Simulation summary

formula & space group & case & theory & result \\
\hline
CaCu2 & Imma & - & DFT (PBEsol) & magnetic moment per atom 0.00 μ_B/atom \\
Si2O3ClF & P3 & start: r²SCAN & G₀W₀@r2SCAN & minimum direct band gap E$_g$ (G0W0 on r2SCAN) 10.09 eV; lowest direct bandgap relative to the fundamental bandgap (one-shot GW from r2SCAN) 0.07 eV \\